DFT results

ZrNbSi (space group P4/nmm) / r2SCAN / shear modulus 55 GPa / Young's modulus 147 GPa